orthorhombic Bi₄TeS₅ [Pmn2₁] by r2SCAN+rVV10 -> formation energy -0.40 eV per atom
orthorhombic TiV₂C₂ [Immm] by r²SCAN -> net magnetic moment 0.00 μB per atom
Sr2Nb2O5 [Cmcm] by r²SCAN -> volume 14.1 Å³ per atom
orthorhombic BeZnP₂ [Cmcm], (041) facet by r²SCAN -> work function 5.10 eV
cubic Fe₂Al₂Si₃ [Im3̄m] by r²SCAN -> net magnetic moment 0.00 μB per atom
rhombohedral W₂Au₃P₅ [R3̄m] by r2SCAN+rVV10 -> formation energy -0.09 eV per atom
Re2Si [C2/m] by r²SCAN -> density 16.10 g/cm³, energy above competing phases -33 meV/atom, cohesive energy 6.84 eV/atom, states at Fermi level 0.48 per eV per atom
trigonal MgCoSb₂ [P3] by r2SCAN+rVV10 (remark: the magnetic order is undecided) -> largest atomic moment 1.51 μB, magnetisation 0.12 T, size of the spin polarisation at Fermi level 18 %, lead of parallel spins over the best other order 0.0 meV per magnetic atom
orthorhombic Mg₂Ga₂PN₅ [Pna2₁] by r2SCAN+rVV10 -> density 4.36 g/cm³, energy above competing phases 5 meV/atom, cohesive energy 4.71 eV/atom
NaAgFe2S4 [Pc] by HSE -> calculated least direct gap 2.26 eV
tetragonal CaY₂S₄ [I4̄m2] by r2SCAN+rVV10 -> calculated band gap 1.05 eV
orthorhombic NiPd₅In₂ [Cmmm] by r²SCAN -> calculated band gap 0.00 eV
rhombohedral MnV₄O₅ [R3̄m] by r2SCAN+U -> volume 10.2 Å³ per atom
monoclinic NbMnAuSnSi [Pm] by r²SCAN -> largest atomic moment 4.21 μB, magnetisation 0.00 T, size of the spin polarisation at Fermi level 0.00 %, lead of parallel spins over the best other order -6 meV per magnetic atom
trigonal PtV₂Te₃ [P3m1] by r2SCAN+rVV10 (remark: the magnetic order is undecided) -> largest atomic moment 2.19 μB, magnetisation 0.18 T, size of the spin polarisation at Fermi level 64 %, lead of parallel spins over the best other order -2 meV per magnetic atom
ScAlO3 perovskite [Pnma] by r²SCAN -> Debye mean of the sound speeds 6.13 km/s, highest sound speed in any direction 10.42 km/s, lowest sound speed in any direction 4.99 km/s, acoustic impedance of a polycrystal 41.6 MRayl, least lattice thermal conductivity at 300 K by Cahill's model 1.68 W/(m K)